DFT results

ZnGa2SeS3 in P1, hole-type charge carriers by HSE06+SOC => Seebeck coefficient at 300 K and a carrier concentration of 1e+18 cm⁻³ 515 μV K⁻¹, Seebeck coefficient at 300 K and a carrier concentration of 1e+19 cm⁻³ 322 μV K⁻¹, Seebeck coefficient at 300 K and a carrier concentration of 1e+20 cm⁻³ 159 μV K⁻¹, Seebeck coefficient at 300 K and a carrier concentration of 1e+21 cm⁻³ 75 μV K⁻¹
ZnBeSe2 in P-4m2, hole-type charge carriers by r2SCAN+SOC => Seebeck coefficient at 300 K and a carrier concentration of 1e+18 cm⁻³ 416 μV K⁻¹, Seebeck coefficient at 300 K and a carrier concentration of 1e+19 cm⁻³ 236 μV K⁻¹, Seebeck coefficient at 300 K and a carrier concentration of 1e+20 cm⁻³ 121 μV K⁻¹, Seebeck coefficient at 300 K and a carrier concentration of 1e+21 cm⁻³ 45 μV K⁻¹
CuS2F in C2221, hole-type charge carriers by HSE06+SOC => Seebeck coefficient at 300 K and a carrier concentration of 1e+18 cm⁻³ -2 μV K⁻¹, Seebeck coefficient at 300 K and a carrier concentration of 1e+19 cm⁻³ -1 μV K⁻¹, Seebeck coefficient at 300 K and a carrier concentration of 1e+20 cm⁻³ -1 μV K⁻¹, Seebeck coefficient at 300 K and a carrier concentration of 1e+21 cm⁻³ 6 μV K⁻¹
Y2OS2 in P21/c, electrons as charge carriers by r2SCAN+SOC => Seebeck coefficient at 300 K and a carrier concentration of 1e+18 cm⁻³ -690 μV K⁻¹, Seebeck coefficient at 300 K and a carrier concentration of 1e+19 cm⁻³ -492 μV K⁻¹, Seebeck coefficient at 300 K and a carrier concentration of 1e+20 cm⁻³ -297 μV K⁻¹, Seebeck coefficient at 300 K and a carrier concentration of 1e+21 cm⁻³ -123 μV K⁻¹
BaAu2P4 in Fddd, electrons as charge carriers by HSE06+SOC => Seebeck coefficient at 300 K and a carrier concentration of 1e+18 cm⁻³ -490 μV K⁻¹, Seebeck coefficient at 300 K and a carrier concentration of 1e+19 cm⁻³ -301 μV K⁻¹, Seebeck coefficient at 300 K and a carrier concentration of 1e+20 cm⁻³ -148 μV K⁻¹, Seebeck coefficient at 300 K and a carrier concentration of 1e+21 cm⁻³ -51 μV K⁻¹
rhombohedral Bi in R-3m, electrons by HSE06+SOC => Seebeck coefficient at 300 K and a carrier concentration of 1e+18 cm⁻³ -77 μV K⁻¹, Seebeck coefficient at 300 K and a carrier concentration of 1e+19 cm⁻³ -82 μV K⁻¹, Seebeck coefficient at 300 K and a carrier concentration of 1e+20 cm⁻³ -41 μV K⁻¹, Seebeck coefficient at 300 K and a carrier concentration of 1e+21 cm⁻³ -36 μV K⁻¹
rock salt ErBi, hole-type charge carriers by r2SCAN+SOC (remark: The undoped crystal's own electrons and holes change the coefficient by 10 μV/K or more up to 10²¹ per cm³ at 300 K, up to 10²¹ at 600 K and up to 10²¹ at 900 K, and the second set's often at heavier doping and lower temperature too. Those values, of which some even have their sign reversed, hang on the overlap, and on giving electrons and holes the same relaxation time. r2SCAN can close a real gap. In the DFT code and without spin-orbit coupling, HSE06 gives these bands no gap) => Seebeck coefficient at 300 K and a carrier concentration of 1e+18 cm⁻³ -6 μV K⁻¹, Seebeck coefficient at 300 K and a carrier concentration of 1e+19 cm⁻³ -6 μV K⁻¹, Seebeck coefficient at 300 K and a carrier concentration of 1e+20 cm⁻³ -6 μV K⁻¹, Seebeck coefficient at 300 K and a carrier concentration of 1e+21 cm⁻³ -1 μV K⁻¹
Ba4PdO6 in R-3c, electrons as charge carriers by HSE06+SOC => Seebeck coefficient at 300 K and a carrier concentration of 1e+18 cm⁻³ -765 μV K⁻¹, Seebeck coefficient at 300 K and a carrier concentration of 1e+19 cm⁻³ -567 μV K⁻¹, Seebeck coefficient at 300 K and a carrier concentration of 1e+20 cm⁻³ -368 μV K⁻¹, Seebeck coefficient at 300 K and a carrier concentration of 1e+21 cm⁻³ -165 μV K⁻¹
RuGa2 in Fddd, hole-type charge carriers by HSE06+SOC => Seebeck coefficient at 300 K and a carrier concentration of 1e+18 cm⁻³ 289 μV K⁻¹, Seebeck coefficient at 300 K and a carrier concentration of 1e+19 cm⁻³ 117 μV K⁻¹, Seebeck coefficient at 300 K and a carrier concentration of 1e+20 cm⁻³ 52 μV K⁻¹
CsTbS2 in P63/mmc, hole-type charge carriers by HSE06 => Seebeck coefficient at 300 K and a carrier concentration of 1e+18 cm⁻³ 623 μV K⁻¹, Seebeck coefficient at 300 K and a carrier concentration of 1e+19 cm⁻³ 425 μV K⁻¹, Seebeck coefficient at 300 K and a carrier concentration of 1e+20 cm⁻³ 228 μV K⁻¹, Seebeck coefficient at 300 K and a carrier concentration of 1e+21 cm⁻³ 67 μV K⁻¹
Cd4Al6MoO16 in I-43m, hole-type charge carriers by r2SCAN+SOC (remark: The holes are so heavy that they may hop rather than move in bands, which the calculation assumes) => Seebeck coefficient at 300 K and a carrier concentration of 1e+18 cm⁻³ 769 μV K⁻¹, Seebeck coefficient at 300 K and a carrier concentration of 1e+19 cm⁻³ 570 μV K⁻¹, Seebeck coefficient at 300 K and a carrier concentration of 1e+20 cm⁻³ 372 μV K⁻¹, Seebeck coefficient at 300 K and a carrier concentration of 1e+21 cm⁻³ 176 μV K⁻¹
hexagonal Rb3Bi, hole-type charge carriers by HSE06+SOC => Seebeck coefficient at 300 K and a carrier concentration of 1e+18 cm⁻³ -47 μV K⁻¹, Seebeck coefficient at 300 K and a carrier concentration of 1e+19 cm⁻³ -26 μV K⁻¹, Seebeck coefficient at 300 K and a carrier concentration of 1e+20 cm⁻³ 150 μV K⁻¹, Seebeck coefficient at 300 K and a carrier concentration of 1e+21 cm⁻³ 147 μV K⁻¹